Calculated properties

compound, space group, case, theory, remark, result, observed
AgMg2GaTe4, I-4, -, DFT-HSE06, -, calculated bandgap energy 1.93 eV, -
Co3Pt8, C2/m, -, DFT-r2SCAN, -, modulus of rigidity (G) 92 GPa; E 244 GPa, -
AgMgInSe3, Cm, -, "r²SCAN+rVV10 with independent particles and HSE06's gap, at long wavelengths", -, IPA birefringence Δn(0) in the static limit 0.035; static refractive index in the independent-particle approximation 2.47, -
Cr3IrN, "Pm-3m, No. 221", (111) slab, DFT-r2SCAN, -, E_vac − E_F 4.87 eV, -
HgCr2O4, Fd-3m, -, r²SCAN+U, -, density ρ 7.44 g/cm^3; E_hull (compound itself excluded from the hull) 9 meV/atom, density = 7540 kg/m³ (cubic F)
Cs2PtC2, "P-3m1, No. 164", -, "Meep, on r²SCAN with the gap of HSE06", -, 248 nm extinction ratio as a wire-grid polarizer 10.3 dB; transmittance of the wire-grid polariser at a wavelength of 248 nm 48 %, -
ordered Hf0.25Zr0.75N, "R-3m, No. 166", spin-orbit: if heavy, "the Boltzmann equation for a metal (r²SCAN, scaled by Ziman's formula, with PBEsol's spin-orbit correction)", -, "phonon-limited resistivity at 77 K from the Ziman formula (r2SCAN, including any spin-orbit correction) 1.86 micro-ohm cm", -
P2O5, Fdd2, -, r²SCAN with independent particles and HSE06's gap, -, Abbe number V_d 83.9; polarization-dependent absorption edge shift 0.36 eV; IPA optical dielectric constant 2.47; theoretical maximum solar cell efficiency for a film 500 nm thick 0.0 %; α at λ = 589 nm 0.00 per μm, -
kesterite-type Cu2ZnSiTe4, -, temperature: 300, DFT-r2SCAN, -, "κ_ph ∥ c (300 K, BTE, r2SCAN) 7.81 W/m·K", -
Pb2Bi2Te5, "P-3m1, No. 164", -, r²SCAN+rVV10, -, bulk modulus K 29 GPa, -
TlAsO2, "Pca21, No. 29", -, r²SCAN+rVV10, -, calculated bandgap energy 2.90 eV, -
Ba3CaIr2O9, "P-3m1, No. 164", -, DFT-r2SCAN, -, density ρ 7.73 g/cm^3; E_hull (compound itself excluded from the hull) 3 meV/atom; E_coh 5.39 eV per atom; DOS at E_F 0.16 per eV per atom, -
Ca2Si5N8, "Cc, No. 9", -, DFT-r2SCAN, -, calculated lowest direct bandgap 4.00 eV, -
RbZn4P3, "R-3m, No. 166", -, DFT-HSE06, -, net magnetization 0.00 Bohr magnetons per atom, -
Ti5CN4, "R-3m, No. 166", -, "a learned potential, Reuss's bound at 300 K, on a structure that the potential relaxed and DFT didn't", -, bulk modulus in the Reuss approximation at 300 K computed with a machine-learned force field 282.2 GPa, -
Cu2BeSiTe4, "I-42m, No. 121", (111) slab, r²SCAN+rVV10, may be polar, specific surface energy 0.61 J m⁻², -
Hf3SnC, "Cmcm, No. 63", -, DFT-PBEsol, -, bulk modulus K 146 GPa, -
KSnAs, "P63mc, No. 186", -, DFT-r2SCAN, -, density ρ 4.07 g/cm^3; E_hull (compound itself excluded from the hull) -38 meV/atom; E_coh 2.83 eV per atom, -
SrMn2F6, "P-31m, No. 162", -, r²SCAN+U, -, bulk modulus K 66 GPa, -
Ni2(TeO3)Cl2, "P21/m, No. 11", -, r²SCAN+U, -, modulus of rigidity (G) 26 GPa; E 67 GPa, -
rutile germanium dioxide, "P42/mnm, No. 136", -, DFT-HSE06, without LO-TO splitting, top zone-centre optical mode 866 1/cm, "highest zone-centre phonon = 870 cm⁻¹ (rutile, B2g Raman)"
AgCu2PS4, Pmn21, -, DFT-r2SCAN, -, ion-clamped dielectric constant 7.81; lowest optical phonon frequency ω_opt(Γ) 38 1/cm; wavenumber of the highest vibrational mode at the Brillouin zone center with TO–LO splitting 518 1/cm; average polar-mode frequency ⟨ω⟩ 129 1/cm, -
magnesium chromate, "Cmcm, No. 63", -, the Bethe-Salpeter equation for an X-ray absorption spectrum (on r²SCAN's bands), at one of O's 2 sites, Bethe–Salpeter O 1s photoabsorption cross section at the lowest-energy peak 3.09 Mb, -
Hf2TaMn3, "P-3m1, No. 164", "double counting: fixed, bands: r2scan, kelvin: 600", r²SCAN+DMFT at 600 K with a fixed double counting, with mostly assumed scattering, "DMFT-calculated S²/ρ in the PM phase at 600 K 0.0 μW/(cm K²); κ_el (DMFT, PM phase, T = 600 K) 62.9 W/m·K", -
Pb2CdTeO6, C2/c, -, DFT-r2SCAN, -, net magnetization 0.00 Bohr magnetons per atom, -
Hf5GaSn3, "P63/mcm, No. 193", -, DFT-PBEsol, -, cell volume per atom 20.2 Å³ per atom, -
cristobalite-type BPO4, I-4, -, r²SCAN0, -, formation enthalpy -2.56 eV per atom, -
ordered Mg0.25Zn0.75Te, "I-42m, No. 121", (102) slab, r²SCAN+rVV10, -, E_vac − E_VBM 5.57 eV, -
SrCaSi, "Pnma, No. 62", -, Boltzmann equation in r²SCAN, -, "r2SCAN BTE coherent share of κ_lat at 300 K 6.00 %; lattice thermal conductivity anisotropy ratio κ_max/κ_min at 300 K (BTE, r2SCAN) 1.10; minimum over directions of the lattice thermal conductivity κ_l at 300 K from r2SCAN Boltzmann transport 2.33 W/m·K; r2SCAN BTE mode-averaged phonon linewidth normalized by frequency at 300 K 1.70 %; BTE-calculated mean phonon thermal conductivity κ_ph at 300 K using the r²SCAN functional 2.46 W/m·K", -
MoBe, "Cmcm, No. 63", -, "r²SCAN, from the Fermi surface", -, average plasma frequency 3.04 eV, -
Hf2NbAl, "P4/mmm, No. 123", -, DFT-r2SCAN, -, density ρ 10.17 g/cm^3; E_hull (compound itself excluded from the hull) 58 meV/atom; E_coh 5.90 eV per atom; DOS at E_F 0.90 per eV per atom, -
Ag2SnSeS2, "Cmc21, No. 36", -, "r²SCAN, of the electrons alone, at long wavelengths", -, birefringence 0.286; refractive index 2.944, -